First-principles data

[r²SCAN+rVV10 on rev-vdW-DF2 geometries] bare Ni(111) surface, ordered monolayer of the thiol C18H38S (R-SH → RS* + ½ H2, R = octadecyl), grafting density 4.81 molecules/nm², 1 per simulation cell (remark: not checked against measurements; uncertain by about 0.2 μB): adsorbate-induced shift in the spin moment of the FM slab = -0.4 μB per molecule
[optB88-vdW on rev-vdW-DF2 geometries] bare Co(0001), ordered monolayer of the carboxylic acid C12H22O2 (R-COOH → RCOO* + ½ H2, R = undec-10-enyl), 3.81 molecules per nm², 1 per cell (remark: not checked against measurements; uncertain by about 0.2 μB): adsorbate-induced shift in the spin moment of the FM slab = -0.1 μB per molecule